Within PBEsol, a neutral iridium monovacancy (VIr) (site 2 of 2) in a sheet of BiIr2NbS8 (36-atom supercell) is found to have a net spin magnetisation per cell of 0.997 μB and a largest local magnetic moment (spin contribution) of 0.090 μB. Carbon at the nitrogen position (CN) (site 1 of 3) in trigonal Ga5AlN6 in P31m (16.7% C substitution) was studied in LDA (remark: doubtful), where its net spin magnetisation per cell equals 0.063 μB and its largest local magnetic moment (spin contribution) equals 0.010 μB. Bismuth at the zirconium position (BiZr) (site 2 of 2) in orthorhombic Zr3SiO8 in Cmmm (1 out of 6) was studied in optB88-vdW (remark: doubtful), where its net spin magnetisation per cell equals 0.333 μB and its largest local magnetic moment (spin contribution) equals 0.064 μB. Within LDA, phosphorus at the tellurium position (PTe) in a sheet of BiSbSe2Te (1 out of 7) (remark: doubtful) is found to have a net spin magnetisation per cell of 0.277 μB and a largest local magnetic moment (spin contribution) of 0.031 μB. Within PBEsol, silver at the cadmium position (AgCd) in CsNiCl3-type CsCdBr3 (1 out of 6) (remark: doubtful) is found to have a net spin magnetisation per cell of 0.999 μB. Within PBEsol, a neutral cadmium monovacancy (VCd) (site 1 of 5) in trigonal MgCd5Se6 in P3m1 (48-atom supercell) (remark: doubtful: the moment doesn't fit the electron count, so bands are partly filled on this k-mesh) is found to have a net spin magnetisation per cell of 1.296 μB and a largest local magnetic moment (spin contribution) of 0.155 μB. Fluorine at the oxygen position (FO) (site 2 of 2) in rhombohedral GaAlO3 in R32 (16.7% F substitution) was studied in PBEsol (remark: doubtful), where its net spin magnetisation per cell equals 0.292 μB and its largest local magnetic moment (spin contribution) equals 0.128 μB. Within PBE+D3(BJ), gallium at the silicon position (GaSi) (site 1 of 5) in trigonal SnSi5C6 in P3m1 (1 out of 15) (remark: doubtful) is found to have a net spin magnetisation per cell of 0.021 μB and a largest local magnetic moment (spin contribution) of 0.002 μB. Within PW91, a neutral zinc monovacancy (VZn) in rhombohedral Mg3Zn2O5 in R-3m (40-atom supercell) is found to have a net spin magnetisation per cell of 1.911 μB and a largest local magnetic moment (spin contribution) of 0.174 μB. Nitrogen at the oxygen position (NO) (3-fold site) in orthorhombic Zr3TiO8 in Fmm2 (1 out of 16) was studied in PBE (remark: doubtful: it relaxed to a cell whose proportions differ from the given one's by over 8%), where its net spin magnetisation per cell equals 1 μB and its largest local magnetic moment (spin contribution) equals 0.518 μB. Within PBEsol, vanadium at the sulfur position in monoclinic SrSO3 in P21/m (1 out of 6) is found to have a net spin magnetisation per cell of 1 μB. A neutral nickel monovacancy (VNi) in cubic perovskite KNiF3 (40-atom supercell) was studied in r2SCAN+rVV10, where its net spin magnetisation per cell equals 0.000 μB and its largest local magnetic moment (spin contribution) equals 1.684 μB.